Computed values

Q: What does B3LYP-D4/C-PCM give for Si–Ge hydrolysis (cluster: SiF₃-GeH₃, model for: SiGe, reagent and solvent: water) (3 further explicit waters, in pure water, associative path) (remark: this method missed its lab check; ωB97M-V's barriers for Ge and SiGe are far above those from measured etch rates)?
A: The Gibbs energy rise at 25 °C (between the two points that set ωB97M-V's barrier) is 88.2 kJ/mol.

Q: What does ωB97M(2) with measured sublimation enthalpies and rev-vdW-DF2's formation energy of the solid give for the reaction Ni(EtCp)2(g) + Si2H6(g) → NiSi2(s) + 2 cyclo[C(CCH2)CHCHCHCH](g) + 6 H2(g) (remark: the same calculation in ωB97M-V missed its lab check)?
A: The reaction enthalpy at 298 K is 4.57 eV.

Task: estimate the r2SCAN+rVV10 result for the GaN (0001) face bearing H₂O on one in four first-layer Ga atoms and OH on all the others, once Br has displaced 2.9 OH/nm² (1.05 nm² cell) (remark: a rebuilt layer, which a real surface needn't reach; the polar slab has an unscreened field; the starting surface has a lower form).
Answer: mean Bader charge before the modification (surface Ga bonded to 1 Br of the added atoms) 1.74 e, mean Bader charge after the modification (surface Ga bonded to 1 Br of the added atoms) 1.61 e, mean length of the intact back bonds to N before the modification (surface Ga bonded to 1 Br of the added atoms) 1.945 Å and mean length of the intact back bonds to N after the modification (surface Ga bonded to 1 Br of the added atoms) 1.940 Å

Q: What does PBEsol ΔSCF on r2SCAN+rVV10 geometries give for a Si atom (bonded to 3 Cl and Si, and to O of the surface) of intact adsorbed Si2Cl6 on hydroxylated α-Al₂O₃(0001) (15.3 bridging OH/nm²) (coverage 0.73 per nm²) (remark: its lab check passed, but had no case like this; partly dissociated, with a bond stretched by over 18%; a bond of the surface opens)?
A: The core-level Si 2p3/2 binding energy (from the vacuum level of the adsorbate-free surface, calibrated to one measured line) is 106.11 eV.

Task: estimate the rev-vdW-DF2//r2SCAN+rVV10 result for the reaction O-H* + AlMe3 → O-AlMe2* + CH4 (first ligand exchange) on Si(100)-(2×1) with one Si–OH and one Si–H on every dimer (same-side OH ordering along the row) (1.18 nm² cell) (remark: not checked against measurements).
Answer: adsorption energy before reaction (negative if bound) -1.21 eV, reaction energy (from the separated reactants to the separated products) -2.31 eV, reaction energy (from the separated reactants to the separated products, at the best site found) -2.45 eV, reaction energy (from the separated reactants to the adsorbed products, before desorption) -2.47 eV and desorption energy of the gaseous product 0.16 eV

Q: What does B2GP-PLYP-D3(BJ)//ωB97X-D3(BJ) give for the gas-phase dissociative electron attachment e⁻ + GeHMeCl2 → GeHCl2⁻ + CH3 (remark: not checked against measurements)?
A: The thermochemical threshold energy at 0 K is 0.38 eV.

Q: What does PBE0-D3(BJ)//ωB97X-D3(BJ) give for dissociative electron ionisation of an isolated GeF(OH)₂ molecule giving neutral Ge(OH)₂, F⁺ and 2 outgoing electrons (remark: not checked against measurements)?
A: The thermochemical threshold energy at 0 K is 20.54 eV.

Task: estimate the r2SCAN+rVV10//rev-vdW-DF2 result for the reaction Ti(NH2)CpCl3* → Ti(HCl)Cp(NH)Cl2* on N/Ti-terminated TiN(100) (remark: the same calculation in rev-vdW-DF2 missed its lab check; no saddle, and the path may rise further; a reactant or product has no intact minimum).
Answer: energy of the proposed path's top above the adsorbed reactant 2.69 eV

Task: estimate the ωB97M-V//ωB97X-D3(BJ) result for the gas-phase dissociative ionization e⁻ + SiMe(SiH3) → Si(SiH3)⁺ + CH3 + 2 e⁻ (remark: not checked against measurements).
Answer: thermochemical threshold energy at 0 K 10.61 eV

Q: What does PBEsol (partly with r2SCAN force constants) + T-matrix and Boltzmann transport give for a Ru dopant on a Si site in 3C-SiC (F-43m) (neutral, 1e20 defects/cm³) (remark: the same calculation in r2SCAN missed its lab check; from a small supercell, whose images affect the defect strongly)?
A: The mean phonon-defect scattering rate from the mass change alone (2 THz) is 0.64 ns⁻¹, the mean phonon-defect scattering rate from the mass change alone (3 THz) is 4.9 ns⁻¹, the mean phonon-defect scattering rate from the mass change alone (4 THz) is 33 ns⁻¹, the mean phonon-defect scattering rate from the mass change alone (6 THz) is 290 ns⁻¹, the mean phonon-defect scattering rate from the mass change alone (8 THz) is 80 ns⁻¹ and the mean phonon-defect scattering rate from the mass change alone (12 THz) is 59 ns⁻¹.

Task: estimate the TASK on r2SCAN+rVV10 geometries result for a wurtzite Al₀.₆₇Sc₀.₃₃N(0001) capacitor with short-circuited Pt(111) electrodes (8 cation planes thick, ordered alloy with zigzag chains of the rarer cation, at -2% biaxial strain, fcc Pt strained to fit the film, abrupt single-domain model) (remark: the same calculation in r2SCAN+rVV10 missed its lab check; includes any change in the interface's bonding).
Answer: change in the electron barrier on polarization switching (pointing away from the electrode minus toward it) -0.42 eV

Task: estimate the r2SCAN+rVV10 result for the reaction Mo(C6H6)2 → Mo(C6H6)* + C6H6* at a full inhibitor layer of butanethiol (bound by BuSH → C4H9* + S* + ½ H2; 2.7 per nm²) on clean tungsten (110) surface (1.48 nm² cell) (remark: not checked against measurements; a spectator ligand has slipped on or left its metal; a structure isn't fully relaxed; the inhibitors move aside, over an unknown barrier).
Answer: reaction energy (from the separated reactants to the adsorbed products) -1.09 eV

Task: estimate the hybrid DFT (HSE06) result for a S dopant on an O site in InGaZnO₄ (P2/m) (with its cations ordered, on the O site with 1 Ga + 3 In neighbours at a mean 2.15 Å, net spin 1 μB at charge +5 and 0 μB at charge +4, in a metastable form at charge +4) (remark: it has rearranged away from the named sites; one charge is never the lowest (negative U); an unsure charge correction; such values missed their lab check).
Answer: relaxation energy (charge +5, from the geometry of charge +4) 1.11 eV, Huang Rhys factor (charge +5, from the geometry of charge +4) 31, effective phonon energy (charge +5, along the +5/+4 configuration coordinate) 31 meV, relaxation energy (charge +4, from the geometry of charge +5) 1.64 eV, Huang Rhys factor (charge +4, from the geometry of charge +5) 40 and effective phonon energy (charge +4, along the +5/+4 configuration coordinate) 38 meV

Task: estimate the DFT (r2SCAN) result for an H atom (neighbours Zn at 1.63 Å (which has 3 O), Zn at 1.75 Å (3 O); nearest O at 2.43 and 2.50 Å) at interstitial H (charge -1; as H on metal; nearest metals Zn at 1.6 Å, Zn at 1.7 Å, In at 2.6 Å, In at 2.7 Å and In at 3.5 Å) in amorphous In-Ga-Zn oxide (In:Ga:Zn = 3:1:1) (remark: such values missed their lab check, which had only other elements; a learned potential made the glass; usually not the lowest form at this charge; includes a lasting rearrangement of the glass).
Answer: quadrupole coupling C_Q of ²H 0.048 MHz and field-gradient asymmetry η 0.81

Q: What does DFT (r2SCAN) give for a vacant Ga site with added H near the interface between amorphous Al₂O₃ and the amorphous InGa₃Zn₂O₈ beneath it (2.2 Å into the amorphous InGa3Zn2O8 from interface 1) (remark: one site in one model; shallow levels aren't counted; the defect moves or rebonds away from this site; includes a wider rearrangement of the stack)?
A: The stable charge with the Fermi level at the VBM of amorphous InGa3Zn2O8 is 2 e and the stable charge with the Fermi level at the CBM of amorphous InGa3Zn2O8 is -2 e.

Q: What does rev-vdW-DF2 give for the reaction Ru(C6H6)* → Ru(cyclo[CCHCHCHCHCH])* + H* on Ru/Si-terminated CsCl-type RuSi(110) (remark: this method puts whole depositions too far uphill)?
A: The reaction energy (each species adsorbed separately) is 1.34 eV.

Task: estimate the r2SCAN-D4/SMD//B3LYP-D4 with no outer waters result for the aqueous conversion of [Ti(C2H3O3)(OH)3(H2O)] (distorted octahedral, singlet, ligand bound by 1 alcohol OH and 1 carboxyl O, protonated at coordinated alcohol O) to [Ti(C2H2O3)(OH)2(H2O)2] (octahedral, singlet, ligand bound by 1 alcohol O and 1 carboxyl O) (balanced by liquid water; ligand, in any protonation state: glycolate) (remark: not checked against measurements).
Answer: standard Gibbs energy change at 25 °C -10.0 kJ/mol

Task: estimate the r2SCAN+rVV10//rev-vdW-DF2 result for the reaction Al(iPr-amd)(CH3)2* → Al(iPr-amd)(CH3)* + CH3* on Al-terminated θ-CuAl2(001) (iPr-amd: N,N'-diisopropylacetamidinate) (remark: this method puts whole depositions too far uphill).
Answer: reaction energy (each species adsorbed separately) -0.38 eV

Task: estimate the DD-RSH-CAM result for a C dopant on an In site in InN.
Answer: distance from the C atom to its nearest neighbour, N (charge +1) 1.41 Å and displacement of the C atom from the lattice site (charge +1) 0.69 Å

Q: What does LAK on r2SCAN geometries give for an In atom (bonded to 5 O and 1 H; to 6 O without the defect; 2.20 Å from the defect) at interstitial H (charge -1; as H on metal; nearest metals Zn at 1.7 Å, Zn at 1.8 Å, In at 2.2 Å, Zn at 3.3 Å and Zn at 3.3 Å) in amorphous In-Zn mixed oxide with a molar In-to-Zn ratio of 1:1 (remark: such values missed their lab check, which had only other elements; a learned potential made the glass; usually not the lowest form at this charge; includes a lasting rearrangement of the glass)?
A: The quadrupole coupling C_Q of ¹¹⁵In is 61 MHz.

Task: estimate the LDA on r2SCAN geometries result for 1/6[11-2](111) slip in BAs (F-43m) (in the glide set, with 2×10²⁰ free electrons per cm³) (remark: not checked against measurements).
Answer: unstable stacking fault energy (relaxed only along the normal) 2440 mJ/m² and fault energy after the whole slip (relaxed only along the normal) 34.9 mJ/m²

Task: estimate the rev-vdW-DF2 result for a 3-layer stack of α-In2Se3 (fourfold side down) in AbBcA BcCaB CaAbC stacking (sites lettered from the bottom, anions in capitals) (remark: not checked against measurements).
Answer: lattice constant (fixed at the lone layer's) 4.057 Å

Task: estimate the DFT (r2SCAN) result for polar orthorhombic Hf₀.₅Zr₀.₅O₂ with Si substituting for 6.25% of the cations (clamped to the polar phase's (001) plane at -1% biaxial strain, in its own lowest orientation, one quasi-random Hf15Zr15Si2O64 cell) (remark: not checked against measurements; the monoclinic phase is strongly distorted).
Answer: energy relative to the monoclinic film 34.7 meV per formula unit

Q: What does r2SCAN+rVV10 give for single Li atom on freestanding 1H-WSe₂ monolayer with one Se vacancy in the top Se layer (where it lands from above, in a periodic sheet of 80 atoms)?
A: The highest filled level relative to the vacuum (on the atom's side) is -4.48 eV and the lowest empty level relative to the vacuum (on the atom's side) is -3.82 eV.